Simulation summary

Crystal & Space group & Case & Functional & Result \\
\hline
Mg$_{3}$Y$_{3}$Ag$_{2}$Zn & P31m & neutral magnesium-on-silver antisite (Mg$_{\mathrm{Ag}}$), 27-atom simulation cell, with respect to the elemental phases & PBEsol & E$_{form}$ 1.0 eV \\
ZnO & I4cm & (1 1 0) facet, 4.5 Å thin film & HSE06 & E$_{surf}$ 1.1 J/m2 \\
Hg$_{2}$SnSiAs$_{4}$ & I$\bar{4}$ & - & PBEsol & atomic volume 26 Å^3/atom \\
Sc5ZrAu4 & P4/mmm & (110) surface, 9.3 Å film & r²SCAN & E$_{surf}$ 1.2 J/m2 \\
LaPtSbO$_{6}$ & P312 & neutral platinum-site vacancy (V$_{\mathrm{Pt}}$), supercell of 54 atoms & r2SCAN+D3(BJ) & total spin moment m$_{s}$ of the cell 4 Bohr magnetons; maximum site-projected spin moment 0.348 Bohr magnetons \\
Zr$_{3}$InCN & P$\bar{3}$m1 & neutral zirconium-on-indium antisite (Zr$_{\mathrm{In}}$), supercell of 36 atoms & r2SCAN+D3(BJ)-ATM & electronic density of states near the Fermi level (within about 0.4 eV) 0.410 states/eV per atom \\
TaNi2Al5 & I4/mmm & (100) surface, 3.9 Å film & r²SCAN & mean distance to the closest neighbouring atom 2.421 angstrom; film thickness measured between the outermost atomic centers 2.239 angstrom; separation of the closest pair of atoms 2.355 angstrom \\
Ca$_{2}$BN$_{2}$Cl & Pnma & (0 0 1) facet, 9.0 Å thin film & r²SCAN & mean distance to the closest neighbouring atom 1.842 angstrom; film thickness measured between the outermost atomic centers 7.798 angstrom; separation of the closest pair of atoms 1.312 angstrom \\
HfZrPtAu & P4mm & - & r2SCAN+SOC & atomic volume 19 Å^3/atom \\
ordered Hf$_{0.75}$Zr$_{0.25}$Se$_{3}$ & Cm & - & HSE06+D3 & ΔH$_{mix}$ relative to HfSe$_{3}$ (P21/m) and ZrSe$_{3}$ (P21/m) 0.447 meV/atom \\
Hf$_{2}$IrSi$_{2}$ & P4/mbm & (1 0 0) facet, 9.3 Å thin film & optPBE-vdW & WF 4.2 eV \\
Hf$_{2}$ZrPd$_{4}$As$_{4}$ & I$\bar{4}$2m & - & r²SCAN & atomic volume 20 Å^3/atom \\